In experiments on Fe2SiO4 (Pnma), the bulk modulus is 135.1 GPa (fayalite, 298 K, isothermal). Calculations on Fe2SiO4 (space group Pnma) with PBE+U yield a bulk modulus of 119 GPa.